DFT results

1. Li4Ag4In (space group #164), (11-21) surface: DFT-r2SCAN vacuum work function 3.5 eV
2. AgAuAl2O4 (space group #187): DFT-r2SCAN conduction-band density of states effective mass 0.71 m_0, valence-band DOS effective mass 3.88 m_0, smallest vertical gap to the next band up among states near the conduction band edge 1.52 eV, smallest principal value of the conduction-band effective mass tensor 0.29 m_0, heaviest principal electron mass 1.18 m_0, abs(E_c↑ − E_c↓) 0.00 eV
3. scheelite-type BaWO4 (space group I41/a), start: r²SCAN: GW (G0W0 from r2SCAN) calculated band gap 7.4 eV
4. CdP2 (space group Pna21): DFT-HSE06 valence band complexity factor N_v*K* from HSE06 2.2, hole mass m_h along the lowest-mass direction with the HSE06 hybrid functional 0.49 m_0, largest principal hole effective mass (HSE06) 1.32 m_0, minimum vertical separation between the two highest valence bands near the VBM (HSE06) 0.08 eV, assured hole Fermi surface complexity factor (HSE06) 2.2, assured m*_DOS,h (HSE06) 1.04 m_0
5. β-OsP4 (space group P-1), start: r²SCAN: GW (G0W0 from r2SCAN) calculated band gap 1.8 eV [lab value: band gap = 0.6 eV (h, triclinic, powder, 450 to 500 K, thermal gap, twice the resistivity activation energy, resistivity vs temperature)]
6. mullite-type Bi2Ga4O9: a search for hops corrected in HSE06 (with a learned potential, which alone relaxed some or all structures) (remark: here with no correction for the supercell's size) HSE06 migration barrier of interstitial Cu along the lowest-energy path 0.937 eV
7. Li2ZnSiTe4 (space group #121), (101) surface: DFT-r2SCAN (remark: perhaps lowered by a distortion) surface energy σ 0.5 J m⁻²
8. Ag2MgGeO4 (space group I-4), interstitial H: r2SCAN, against HSE06's band edges E_f(H_i⁺, E_F = E_VBM) -1.01 eV
9. Ta3Te2 (space group #164), (0001) surface: r2SCAN+D4 vacuum work function 4.6 eV
10. Ni3Pt4 (space group #146), (10-11) surface: DFT-r2SCAN surface energy σ 2.1 J m⁻²
11. MgHf4N5 (space group I4/m): r2SCAN+rVV10 formation energy per atom -1.9 eV/atom
12. MgRh6SiAs3 (space group #187): DFT-r2SCAN net spin moment 0.0 μB per atom
13. SrIn2Bi2 (space group #194): DFT-PBEsol calculated band gap 0.0 eV
14. ordered Ag2Te0.5Se2.5 (space group #2): r2SCAN+rVV10 bulk modulus B_0 33 GPa
15. ordered Zr0.5Ti0.5Te2 (space group #10), (001) surface: optB86b-vdW surface energy σ 0.2 J m⁻²
16. ordered SrGa1.5Al0.5 (space group #187): DFT-r2SCAN formation energy per atom -0.5 eV/atom
17. BaCuAs2 (space group #63), (001) surface: r2SCAN+rVV10 surface energy σ 0.7 J m⁻²
18. V4CrRu (space group #65): DFT-r2SCAN net spin moment 0.0 μB per atom
19. Hf3Co2In3 (space group #189): DFT-r2SCAN rigidity modulus 69 GPa, E-modulus 175 GPa
20. Lu8Y7MnO24 (space group #12), (110) surface: DFT-r2SCAN surface energy σ 1.0 J m⁻²
21. CsCa(CO3)F (space group #189): DFT-r2SCAN self-trapped hole (STH) level above E_v 1.84 eV, E_ST (hole) 0.833 eV
22. Ni6ZnGa8 (space group #148), (11-23) surface, spin-paired calculation: DFT-r2SCAN vacuum work function 4.5 eV
23. Cs3AcF6 (space group #14): DFT-r2SCAN formation energy per atom -3.5 eV/atom
24. MgInGaO4 (space group R3m): DD-r2SCANH with spin-orbit coupling lowest direct band-to-band transition energy minus band gap in DD-r2SCANH 0.16 eV
25. PbIn2O5 (space group #63): DFT-r2SCAN ρ 7.18 g/cm3, energy above the convex hull of competing phases 43 meV/atom, cohesion energy 4.20 eV/atom
26. CuGa2AsTe2 (space group I-4m2): r2SCAN+rVV10 net spin moment 0.0 μB per atom
27. SrIr (space group R-3m): r2SCAN+rVV10 atomic volume 33 Å³/atom
28. ErCo2Si2 (space group #139), (001) surface, spin-paired calculation: DFT-r2SCAN vacuum work function 2.9 eV
29. ScIrAl5 (space group P4/mmm), (001) surface: DFT-r2SCAN surface energy σ 1.5 J m⁻²
30. Sb2O5 (space group #15), (100) surface: DFT-r2SCAN ionization potential (IP) 7.5 eV
31. Bi2Ti4O11 (space group C2/m), (010) surface: DFT-r2SCAN surface energy σ 0.8 J m⁻²
32. Mg2HgCdS4 (space group #121), (001) surface: DFT-r2SCAN surface energy σ 0.5 J m⁻²